Calculated properties

a Si vacancy near the interface of SiO2 on 4H-SiC(1-100), 1.9 Å into the 4H-SiC from interface 1, at a site bonded to 4 C
functional: TASK
remark: one site in one model; a metastable level in HSE06; the defect moves or rebonds away from this site; a broken-symmetry spin state; the same calculation in HSE06 missed its lab check
trap energy ET − EV for the 0/-1 transition, with EV of 4H-SiC: 1.53 eV